{"compound": "Mo2Nb", "space_group": "I4/mmm, #139", "system": "(001) surface plane, film 4.8 angstroms in thickness", "method": "optPBE-vdW", "work function Φ [eV]": 4.02}
{"compound": "Ca2Pd6Sn", "space_group": "P-3m1, #164", "system": "(0001) surface plane, film 6.0 angstroms in thickness", "method": "r2SCAN+D3(BJ)+SOC", "work function Φ [eV]": 4.33}
{"compound": "VAu", "space_group": "P21/m", "system": "(010) surface, 5.5 Å film", "method": "DFT-PBEsol", "work function Φ [eV]": 4.42}
{"compound": "Al6CoRh2Ru3", "space_group": "Immm, #71", "system": "(001) surface plane, film 6.3 angstroms in thickness", "method": "r2SCAN+rVV10", "work function Φ [eV]": 4.82}
{"compound": "Ge2Ta", "space_group": "P6_222, #180", "system": "(0001) surface plane, film 9.0 angstroms in thickness", "method": "DFT-r2SCAN", "work function Φ [eV]": 4.40}
{"compound": "NbTi", "space_group": "P4/nmm, #129", "system": "(110) surface plane, film 9.2 angstroms in thickness", "method": "DFT (LDA)", "work function Φ [eV]": 4.71}
{"compound": "BaPdGe2", "space_group": "R-3m", "system": "(10-10) surface, 12.4 Å film", "method": "HSE12s", "work function Φ [eV]": 3.45}
{"compound": "B19 IrW", "space_group": "Pmma, #51", "system": "(110) surface plane, film 10.5 angstroms in thickness", "method": "r2SCAN+SOC", "work function Φ [eV]": 4.63}
{"compound": "AlHf2MgNi4", "space_group": "P-3m1, #164", "system": "(10-10) surface plane, film 3.6 angstroms in thickness", "method": "DFT-HSE06", "work function Φ [eV]": 3.67}
{"compound": "La4Zn3Ga", "space_group": "R-3m", "system": "(11-20) surface, 13.1 Å film", "method": "DFT-PBEsol", "remark": "doubtful: the cell's symmetry or starting geometry may have kept it from a lower structure", "work function Φ [eV]": 3.12}
{"compound": "AlMnRuTi", "space_group": "F-43m, #216", "system": "(110) surface plane, film 6.3 angstroms in thickness", "method": "MS-B86bl", "remark": "doubtful", "work function Φ [eV]": 4.47}
{"compound": "Ge2HfNi2", "space_group": "P4/nmm, #129", "system": "(100) surface plane, film 3.8 angstroms in thickness", "method": "WC", "work function Φ [eV]": 4.38}
{"compound": "LaCoBC", "space_group": "P4/nmm", "system": "(001) surface, 7.7 Å film", "method": "DFT-HSE06", "remark": "doubtful", "work function Φ [eV]": 2.06}
{"compound": "CoY2Zn", "space_group": "Fm-3m, #225", "system": "(110) surface plane, film 4.8 angstroms in thickness", "method": "DFT-HSE06", "work function Φ [eV]": 2.92}
{"compound": "AuIn2Ni2", "space_group": "P4/mbm, #127", "system": "(100) surface plane, film 3.4 angstroms in thickness", "method": "DFT-HSE06", "remark": "doubtful: the k-mesh, or the interpolation on it, may be too coarse", "work function Φ [eV]": 4.09}
{"compound": "La2Sc3", "space_group": "R-3m", "system": "(11-20) surface, 5.1 Å film", "method": "DFT-HSE06", "work function Φ [eV]": 2.92}
{"compound": "Al2CoO8Te", "space_group": "Cmmm, #65", "system": "(100) surface plane, film 9.2 angstroms in thickness", "method": "DFT-PBEsol", "remark": "doubtful", "work function Φ [eV]": 7.30}
{"compound": "AgBaSi", "space_group": "P6_3/mmc, #194", "system": "(11-20) surface plane, film 8.7 angstroms in thickness", "method": "DFT-r2SCAN", "work function Φ [eV]": 3.17}
{"compound": "GaRhZn2", "space_group": "P6_3/mmc, #194", "system": "(0001) surface plane, film 15.8 angstroms in thickness", "method": "optB88-vdW", "work function Φ [eV]": 4.43}
{"compound": "Cu2Y3Zn4", "space_group": "C2/m, #12", "system": "(001) surface plane, film 22.7 angstroms in thickness", "method": "DFT-PBEsol", "work function Φ [eV]": 3.19}
{"compound": "As2La2Rh", "space_group": "P6_3/mmc, #194", "system": "(11-20) surface plane, film 6.4 angstroms in thickness", "method": "rev-vdW-DF2", "work function Φ [eV]": 3.61}
{"compound": "Bi2InPd6", "system": "(10-10) film, slab thickness of about 13 Å, indexed in the ordered cell, Pd atoms nearest the surface replaced with Ag", "method": "DFT-HSE06", "work function Φ [eV]": 4.21}
{"compound": "Ge2Rh4Y", "space_group": "P4_2/mnm, #136", "system": "(001) surface plane, film 5.8 angstroms in thickness", "method": "HISS", "work function Φ [eV]": 4.52}
{"compound": "Ir3Pt", "space_group": "P4/mmm", "system": "(110) surface, 5.8 Å film", "method": "r2SCAN+SOC", "work function Φ [eV]": 5.53}